With DFT (r2SCAN), we obtain for Cu2HgIn2SeS4 (Cm) an ω_max(Γ) of the simulation cell of 327.2 cm-1 and an alloy formation enthalpy from the Cm parent compounds Cu2HgIn2S5 and Cu2HgIn2Se5 of 4.641 meV/atom.
With DFT-PBEsol, we obtain for Nb6Cr (C2/m) a bulk elastic modulus of 189 GPa.
With PET-MAD-S 1.6 (machine-learned potential), we obtain for SiGe5Sb8 (Cc) a VRH shear modulus G of 13.47 GPa, a VRH Young's modulus of 35.33 GPa, a ν_H of 0.312, a speed of sound (longitudinal, polycrystalline) of 3.078 km/s, an isotropic aggregate V_S of 1.610 km/s and a Debye temperature (elastic) of 170.4 K.
Calculations on Ba2SSe (R-3m) (-0.8% uniaxial strain along [0001]) with LDA (VWN) yield a computed bandgap of 1.90 eV.